Calculated properties

| compound | case | theory | remark | ground-state intrinsic atomic orbital charge q_IAO of As [e] |
|---|---|---|---|---|
| Al2O3 film on the In0.5Ga0.5As(110) substrate | As atom (bonded to 1 Si at 2.34 Å, 1 Ga at 2.53 Å and 1 In at 2.72 Å; bonded to the added Si; 0.6 Å into the In0.5Ga0.5As from the interface) at a Ga dangling bond (backed by three As) with Si in place of the Ga (charge +2; 1.4 Å into the In0.5Ga0.5As from the interface) in a stack | HSE06 | one small model of the interface; the alloy is an ordered stand-in | -0.20 |